Calculated properties

| Compound | Symmetry | Functional | ΔE_f [eV/atom] |
|---|---|---|---|
| Cr3W6Re2 | C2/m, no. 12 | HSE | 0.37 |